Simulation summary

Crystal; Case; Method; Remark; 2D density of O(film)···Pt(electrode) close contacts [per nm²]; Minimum distance between O in the film and Pt in the electrode [angstrom]; Mean contact distance between the film's oxygen and the electrode's platinum atoms [angstrom]; 2D density of Si(film)···Pt(electrode) close contacts [per nm²]; Minimum distance between Si in the film and Pt in the electrode [angstrom]; Mean contact distance between the film's silicon and the electrode's platinum atoms [angstrom]
short-circuited Pt/o-Hf0.5Zr0.5O2/Pt heterostructure (polar Pca2_1 phase, all layers (111)-oriented); 6 cation planes thick, ordered alloy, fcc Pt strained to fit the film, abrupt single-domain model, polarization counted from cubic fluorite, with Si in place of all the outermost cations at its top interface, polarized toward the top interface, at the interface that the polarization points toward; r2SCAN+rVV10; "not checked against measurements; an electrode reconstructed; the film reconstructed here"; 6.6; 2.10; 2.14; 4.4; 2.26; 2.27